According to DFT-HSE06, K3RbCl4F4 (Amm2) has a calculated energy band gap of 4.59 eV.
According to Tersoff (force field), GeSi5 (P3m1) (-0.75% biaxial strain in the (0001) plane) has an atomic volume of 20.2 A^3/atom.